First-principles data

We ran GGA-PBEsol on the Ag-Cu-Sn compound AgCu2Sn (No. 99) and found that its V/N is 15.8 Å³/atom.
We ran GGA-PBEsol on lutetium hafnium carbide (Lu2HfC2) (No. 71) and found that its calculated E_gap is 0.00 eV.
When the Ir-Ag-Cu-Al compound IrAg2CuAl4 (No. 156) is calculated with LDA (VWN), the D(E) averaged from about 0.2 eV below to about 0.2 eV above E_F is 0.233 states/eV per atom.
We ran GGA-PBEsol on Ag2CuTaTe4 (P-42m) and found that its B_0 is 26 GPa.
We ran r2SCAN meta-GGA on magnesium cadmium arsenide (MgCdAs4) (No. 22) and found that its B_0 is 44 GPa.
When rubidium cadmium indium iodide (RbCdInI6) (No. 149) is calculated with r2SCAN meta-GGA, the V/N is 46.1 Å³/atom.
When Ni9GaGe2 (P-3m1) is calculated with PBEsol+SOC, the D(E) averaged from about 0.4 eV below to about 0.4 eV above E_F is 0.920 states/eV per atom, the max. atomic spin moment m_s is 0.077 μ_B and the magnitude of the largest atomic orbital magnetic moment is 0.006 μ_B.
We ran B1WC on Mg5SSe4 (No. 71) (+2.4% uniaxial strain parallel to [010]) and found that its calculated E_gap is 2.75 eV.
When calcium copper indium sulfide (Ca2CuInS4) (No. 121) is calculated with GGA-PBEsol, the B_0 is 54 GPa.
When InGaBAlP4 (Pm) (-3.6% uniaxial strain along [001]) is calculated with MACE-MPA-0 (machine-learned potential), the strain energy per atom is 9.280 meV/atom and the axial stress under uniaxial loading (tensile positive) is -4.049 GPa.
When Cs2Au2Zn2Te3Se (No. 8) is calculated with PET-MAD-S 1.6 (machine-learned potential), the B_0 is 18 GPa.
We ran PBEsol+DMFT on calcium nickel phosphide (CaNi2P2) (No. 139) and found that its calculated E_gap is 0.00 eV.